cotunnite (PbCl2) (Pnma), (010) slab, slab thickness = 9.0 Å
functional: DFT-LDA
calculated Eg: 3.35 eV
observed: bulk PbCl2 (orthorhombic, Pnma): band gap = 4.86 eV (5 K, from n=1 and n=2 excitons, assumed hydrogenic, exciton series)

MoSeTe, two-dimensional crystal
functional: r²SCAN
a-axis length: 3.382 angstrom
unit-cell parameter b: 6.136 angstrom
vertical distance between the top and bottom atoms: 3.902 angstrom

Fe3CoPdNi (Amm2), (010) slab, slab thickness = 3.6 Å
functional: r2SCAN+rVV10
vacuum work function: 4.64 eV

MgZnSc4Se8 (F-43m)
functional: GGA-PBEsol
volume: 23.8 Å^3/atom

Li2BiAsO6 (R3), neutral Bi self-interstitial, 40-atom host supercell
functional: GGA-PBE
maximum displacement of a host atom from its unrelaxed position: 3.176 angstrom

Ta2AsP (Imm2), (010) slab, slab thickness = 6.8 Å
functional: PBE+SOC
average DOS within approximately ±0.2 eV of the Fermi level: 0.536 states/eV per atom

Cd4ZnS3Se2 (R3m)
functional: MACE-MPA-0 (machine-learned potential)
B0: 47 GPa

TiMoN2 (P3m1), vanadium dopant on a Mo site (site 2 of 2), 1 in every 8 substituted
functional: DFT-LDA
average DOS within approximately ±0.4 eV of the Fermi level: 0.515 states/eV per atom

In2GaN3 (P3m1)
functional: DFT-LDA
a-axis length: 3.381 angstrom
c-axis length: 16.58 angstrom

CoCu (P-3m1), Ag dopant on a Cu site (next to 3 Co and 9 Cu), 16.7% Ag doping
functional: PBE+rVV10L
average DOS within approximately ±0.4 eV of the Fermi level: 0.790 states/eV per atom
spin polarisation in the vicinity of the Fermi level: -58.97 %
total magnetization of the cell: 9.932 μB
highest spin moment of any atom: 1.713 μB

YInV2O8 (I-4)
functional: PET-MAD-S 1.6 (machine-learned potential)
transverse acoustic velocity vT in polycrystalline form: 3.201 km/s
Debye temperature from elastic wave velocities: 476.0 K

Al4SbAs3 (P-43m), neutral antisite Al on the As sublattice, 32-atom host supercell
functional: PBEsol+D3(BJ)
remark: doubtful: the moment doesn't fit the electron count, so bands are partly filled on this k-mesh
calculated HOMO-LUMO energy gap ΔEHL: 0.000 eV